1. silicon dioxide (P1): r2SCAN electron effective mass m* 0.58 m_e [observed: SiO2 (amorphous): electron mass = 0.5 m_e (film, tunnelling effective mass, thermally grown thin oxide, Fowler-Nordheim tunnelling)]
2. Ag1 Ti1 Zr1(101) surface (P4/nmm), 9.7 Å film: PBEsol electronic density of states near the Fermi level (within about 0.2 eV) 1.293 states/eV per atom
3. Ag1 Ir1 La2 (R-3m): r2SCAN (remark: doubtful) electronic density of states near the Fermi level (within about 0.2 eV) 0.394 states/eV per atom
4. Co1 H6 K1 Rb2(110) surface (Fm-3m), 8.8 Å film: r2SCAN ionisation energy 3.0 eV
5. Ag1 Ir1 Sc2 (Fm-3m): TASK electronic density of states near the Fermi level (within about 0.2 eV) 0.502 states/eV per atom, average electron speed at the Fermi level 5.617 10⁵ m/s
6. AlB2-type plutonium diboride, B-site N (N_B), 1 in 24: LDA (remark: not the ground state) electronic density of states near the Fermi level (within about 0.4 eV) 1.620 states/eV per atom, spin polarization ratio near the Fermi energy 66.33 %, total spin magnetic moment of the cell 45.34 μ_B, maximum spin magnetic moment on a single atom 3.562 μ_B
7. ScFeAl (Amm2), neutral Sc-on-Al antisite (next to 2 Al, 4 Fe and 6 Sc), 36-atom cell, from the pure elements: r2SCAN+rVV10 (remark: doubtful: it includes the strain energy of another functional's geometry) energy of formation 1.6 eV
8. Co4 Ge1 Hf2 Si3 (Amm2): HSE06 calculated band-gap energy 0.0 eV
9. In8 S1 Se4 Te3 (P3m1), Se-site Br (Br_Se) (site 3 of 4), 1 in 12: LDA (remark: doubtful) total spin magnetic moment of the cell 0.000 μ_B, maximum spin magnetic moment on a single atom 0.000 μ_B
10. Se1 Te1 Zr1, neutral vacant Se site (Vac_Se) in a sheet, 36-atom cell, from the pure elements: HSE06 (remark: doubtful: it includes the strain energy of another functional's geometry) energy of formation 3.2 eV
11. Ba3 Ca1 Ir2 O9 (P-3m1), neutral N interstitial defect (N_i), 30-atom cell: HISS total spin magnetic moment of the cell 7 μ_B, maximum spin magnetic moment on a single atom 1.101 μ_B
12. Bi4Sb2SeTe8 (P3m1), neutral Te vacancy (site 2 of 8), 45-atom cell: r2SCAN+D3(BJ) calculated largest gap near E_F 0.556 eV, calculated ε(lowest unoccupied) − ε(highest occupied) 0.556 eV
13. Na2TiO3 (C2/c): HSE06 calculated band-gap energy 5.5 eV
14. VPt3Zn2, (110) film, about 8 Å thick ({110} on the underlying tetragonal axes), with Pd for the outermost Pt: PBEsol calculated band-gap energy 0.0 eV
15. Cr1 Mn1 Ti1 V1(110) surface (P4mm), 10.2 Å film: PBEsol electronic density of states near the Fermi level (within about 0.2 eV) 1.212 states/eV per atom
16. Ag2 As1 Sb1 Se2 (Pmn2_1): r2SCAN optical reflectance for 589 nm light 34.66 %, imaginary part of the refractive index at 589 nm 1.062, n(193 nm) 1.980, imaginary part of the refractive index at 193 nm 1.633